When AcSnGe in Cmcm (face: (0 1 0)) is calculated with DFT-r2SCAN, the surface energy of the lowest termination of (010) is 0.49 J/m² and the work function of the lowest termination of (010) is 4.39 eV.